First-principles data

gas-phase reaction SeCl(SH) → SeCl + SH
functional: ωB97M-V//PBE0-D3(BJ)
remark: not checked against measurements
bond dissociation enthalpy at 298 K: 233.2 kJ mol⁻¹
Gibbs free energy of reaction at 298 K and 1 bar: 195 kJ mol⁻¹
Gibbs free energy of reaction at 500 K and 1 bar: 168 kJ mol⁻¹
Gibbs free energy of reaction at 700 K and 1 bar: 142 kJ mol⁻¹

amorphous Al2O3 with 7.2 OH groups/nm², surface O atom (bonded to 2 Al; 4.8 Å below the adsorbate-free surface's top heavy atom) beside reacted Mo(NMe2)4 (turned into C8H25MoN4 (with H from the slab, on O)), θ = 0.90 nm⁻²
functional: r2SCAN+rVV10
remark: one small patch, and a learned potential made the glass; the surface is metastable, as it has a lower form; other products may be lower
smallest bond length d(O–Al): 1.70 angstrom
distance from O to its farthest bonded Al neighbor: 1.72 angstrom